Simulation summary

| compound | symmetry | system | theory | remark | result |
|---|---|---|---|---|---|
| YMn2O4 (yttrium manganese oxide) | C2/c, #15 | biaxial ε∥ = +1%, (001) plane | PBE | not the ground state | directional harmonic mean hole mass ⟨1/mh*⟩⁻¹ 1.877 mₑ; largest local magnetic moment (spin contribution) 4.394 Bohr magnetons; strain energy 1.634 meV per atom; average in-plane stress (tensile positive) 2.128 GPa |
| ordered GeS0.25Se0.5Te0.25 | Pm, #6 | - | MS2 | - | directional harmonic mean hole mass ⟨1/mh*⟩⁻¹ 1.048 mₑ |
| BiS3Sb | - | sheet, in-plane εxx = εyy = +3% | SCAN | - | directional harmonic mean hole mass ⟨1/mh*⟩⁻¹ 1.088 mₑ; strain energy 14.28 meV per atom; average in-plane stress σ2D (+ tensile, − compressive) 2.818 N/m |
| ordered In0.5Al0.5As0.5Sb0.25P0.25 | P1, #1 | P1-type order, 67% pairs of dissimilar atoms | PBEsol | doubtful | directional harmonic mean hole mass ⟨1/mh*⟩⁻¹ 0.112 mₑ |
| ZnSnO2 | P4mm | - | PBE+D3(BJ) | doubtful | directional harmonic mean hole mass ⟨1/mh*⟩⁻¹ 1.095 mₑ |
| ordered ZnSe0.5Te0.5 | P3m1, #156 | - | PBE | - | directional harmonic mean hole mass ⟨1/mh*⟩⁻¹ 0.196 mₑ; Hill shear modulus 23.44 GPa; Hill-averaged Young's modulus 60.49 GPa; single-crystal elastic constant C11 81.09 GPa; single-crystal elastic constant C12 34.90 GPa |
| Mg2Cd3STe4 | Cm | - | PBE | doubtful | directional harmonic mean hole mass ⟨1/mh*⟩⁻¹ 0.285 mₑ |
| C2SiZr | P6_3mc, #186 | - | MS2 | - | directional harmonic mean hole mass ⟨1/mh*⟩⁻¹ 0.704 mₑ |